First-principles data

Formula  Symmetry  Case  Functional  Remark  Result
(110) PtPd₃P surface  C2/m  slab thickness = 10.6 Å  rev-vdW-DF2  -  WF 4.94 eV
In₄Ga₂As₃Sb₃  Pm  Vac_Sb× (next to 2 Ga and 2 In), 24-atom supercell, referenced to the pure elements  hybrid DFT (HSE06)  doubtful: it includes the strain energy of another functional's geometry  formation energy E_f 2.63 eV
InGa6N7  R3  neutral Ga vacancy (site 2 of 2), 28-atom cell  hybrid DFT (HSE06)  doubtful  calculated largest spacing between adjacent energy levels near the Fermi level 1.045 eV
(101̄0) Fe₂Co₃Ge surface  P3̄m1  slab thickness = 10.3 Å  hybrid DFT (HSE06)  -  magnetic moment 1.88 Bohr magnetons per atom